DFT results

r²SCAN-D4/SMD//B3LYP-D4 with no outer waters gives the aqueous conversion of [Cr(C2H7NO)(H2O)5]³⁺ (octahedral, quartet, ligand bound by 1 alcohol O, protonated at amine N) to [Cr(C2H8NO)(OH)(H2O)4]³⁺ (octahedral, quartet, ligand bound by 1 alcohol OH, protonated at amine N and coordinated alcohol O) (balanced by liquid water; ligand, in any protonation state: ethanolamine) (remark: not checked against measurements) a standard Gibbs energy change at 25 °C of 4.2 kJ/mol.
PBEsol + transition-state theory with r²SCAN vibrations predicts that NbAl₃ in I4/mmm (Nb-rich by 0.2 at.%, D0_22 phase) (remark: the same calculation in r2SCAN missed its lab check on diffusion in compounds; leaves out a mechanism that could be faster; a lower path may exist) has an in-plane (basal) diffusion activation energy Q of Nb at 300 °C (net atomic transport, not tracer) of 2.53 eV, a log10 of the mass-transport (not tracer) diffusion coefficient of Nb in cm²/s at 100 °C in the basal plane of -38.3, a log10 of the mass-transport (not tracer) diffusion coefficient of Nb in cm²/s at 300 °C in the basal plane of -26.4 and a log10 of the mass-transport (not tracer) diffusion coefficient of Nb in cm²/s at 400 °C in the basal plane of -23.1.
rev-vdW-DF2//r²SCAN+rVV10 predicts that the reaction Mo* + 4 CO(g) → Mo(CO)4(g) at the added Mo atom (originally bonded to 4 Mo) on Mo(110) surface with an adatom (1.75 nm² surface cell) (remark: not checked against measurements) has an overall energy of reaction per atom etched of -2.39 eV.
r²SCAN+rVV10 gives the band of the N-H stretch of hydrogen-bonded NH2 bonded to two Si (the higher in wavenumber of 2 such; one mode per cell) at the reacting site after the step N-H* + MoCl5 → N-MoCl4* + HCl on β-phase Si₃N₄ (0001) surface with areal densities of 6.0 NH₂/nm² and 6.0 NH/nm² (cell area 1.5 nm²) (remark: such values missed their lab check in r2SCAN+rVV10; the product may have lower forms; rough for a hydrogen-bonded group) an anharmonic frequency (Morse estimate) of 2993 cm-1.